DFT (r2SCAN) predicts that Ag2GeTeO6 (P-31c) has a calculated bandgap of 0.60 eV.